{"compound": "InP", "system": "W atom occupying an In lattice site, neutral, 1 unpaired electron", "method": "DFT (r2SCAN)", "remark": "sensitive to a small gap between the defect's levels", "radial force constant k_r between W and each of its 4 nearest P neighbours [eV/Å²]": 9.6}